Simulation summary

We ran r2SCAN+rVV10 on a slab model of the tetragonal ZrO₂ (112) surface (P42/nmc, free-standing, 8 cation layers) (indices based on a 3.6 × 3.6 × 5.2 Å unit cell, F substituted for 1 O per 37 Å² on each face, 2 F per O removed) (remark: not checked against measurements; it may have no barrier to the lower form; only metastable) and found that its mean cation–anion bond length in cation layer 1 (numbered from the surface, average of the two faces) is 2.078 Å, its mean cation–anion bond length in cation layer 2 (numbered from the surface, average of the two faces) is 2.124 Å, its mean cation–anion bond length in cation layer 3 (numbered from the surface, average of the two faces) is 2.165 Å and its mean cation–anion bond length in cation layer 4 (numbered from the surface, average of the two faces) is 2.146 Å.
When a free-standing (110) film of 8 cation layers cut from tetragonal (P42/nmc) HfO2 (indexed on a 3.6 × 3.6 × 5.2 Å cell, bare) is calculated with r2SCAN+rVV10 (remark: not checked against measurements; it may have no barrier to the lower form; only metastable), the mean cation–anion bond length in cation layer 1 (numbered from the surface, average of the two faces) is 2.058 Å, the mean cation–anion bond length in cation layer 2 (numbered from the surface, average of the two faces) is 2.125 Å, the mean cation–anion bond length in cation layer 3 (numbered from the surface, average of the two faces) is 2.144 Å and the mean cation–anion bond length in cation layer 4 (numbered from the surface, average of the two faces) is 2.143 Å.
When a slab model of the monoclinic Hf₀.₅Zr₀.₅O₂ (010) surface (P21/c, free-standing, 6 cation layers) (cations ordered in alternating Hf and Zr planes, 1 H₂O per surface, in-plane cell area 27 Å²) is calculated with r2SCAN+rVV10 (remark: not checked against measurements; sensitive to the arrangement of H), the layer-averaged bond length for cation layer 1 (layer 1 at the face with the higher vacuum level) is 2.117 Å, the layer-averaged bond length for cation layer 2 (layer 1 at the face with the higher vacuum level) is 2.132 Å, the layer-averaged bond length for cation layer 3 (layer 1 at the face with the higher vacuum level) is 2.135 Å, the layer-averaged bond length for cation layer 4 (layer 1 at the face with the higher vacuum level) is 2.135 Å, the layer-averaged bond length for cation layer 5 (layer 1 at the face with the higher vacuum level) is 2.132 Å and the layer-averaged bond length for cation layer 6 (layer 1 at the face with the higher vacuum level) is 2.123 Å.